When tetragonal MgPd2Au intermetallic [#123] is calculated with DFT-r2SCAN, the elastic constant (C11) is 180 GPa, the elastic constant (C12) is 99.0 GPa, the elastic constant (C13) is 134 GPa, the elastic constant (C33) is 172 GPa, the elastic constant (C44) is 77.5 GPa and the elastic constant (C66) is 60.4 GPa. When Y2ScCrS6 [P21/c] is calculated with DFT-r2SCAN, the elastic constant (C46) is 0.2 GPa.